Simulation summary

Crystal; Symmetry; System; Theory; Surface formation energy [J/m^2]
Ru₆Zr₅Mg; Immm, #71; (100) slab; DFT (r2SCAN); 2.3
Cu₂YGe₂; I4/mmm, #139; (116) slab; DFT (r2SCAN); 1.2
Nb₂₅Ba₄O₄₀; P2/m, #10; (100) slab; DFT-PBEsol; 1.0
HfSe; P6̄m2, #187; (112̄2) slab; r2SCAN+rVV10; 1.8